Q: What does HSE06 give for the point defect Hf_Ti (site 1 of 2) in D024 TiPd3 (P6_3/mmc, no. 194) (1 of 12 replaced) (remark: doubtful: it includes the strain energy of another functional's geometry)?
A: The ΔE_sub is -0.92 eV.

Q: What does r2SCAN+SOC give for In5N4P (Cm, no. 8)?
A: The density of states N(E) averaged over approximately E_F ± 0.4 eV is 0.070 states/eV per atom.